{"compound": "AgAsS", "space_group": "Pnma", "method": "r²SCAN", "formation energy [eV/atom]": -0.12}
{"compound": "bismuth monobromide (BiBr)", "space_group": "Pnma", "method": "r2SCAN+rVV10", "formation energy [eV/atom]": -0.46}
{"compound": "LiLuO2", "space_group": "I41/amd", "method": "GGA-PBE", "formation energy [eV/atom]": -2.91}
{"compound": "Sc(IO₃)(SeO₃)", "space_group": "P3", "method": "r²SCAN", "formation energy [eV/atom]": -1.44}
{"compound": "KGeBrCl₂", "space_group": "Pnma", "method": "r2SCAN+rVV10", "formation energy [eV/atom]": -1.42}
{"compound": "SrLa₃SbSe₃", "space_group": "Pm3̄m", "method": "r2SCAN+rVV10", "formation energy [eV/atom]": -2.09}
{"compound": "zinc tetraphosphide (ZnP₄)", "space_group": "P4₁2₁2", "method": "r²SCAN", "formation energy [eV/atom]": -0.15}
{"compound": "Zn2PCl", "space_group": "I-42d", "method": "r²SCAN", "formation energy [eV/atom]": -0.68}
{"compound": "Li₂BaSiS₄", "space_group": "I4̄2m", "method": "r²SCAN", "formation energy [eV/atom]": -1.60}
{"compound": "Ba₂TeO₅", "space_group": "C2/c", "method": "r²SCAN", "formation energy [eV/atom]": -2.26}
{"compound": "MoTcCoP₄", "space_group": "Cm", "method": "r²SCAN", "formation energy [eV/atom]": -0.50}
{"compound": "Na₂Pb₂O₃", "space_group": "I2₁3", "method": "r²SCAN", "formation energy [eV/atom]": -1.36}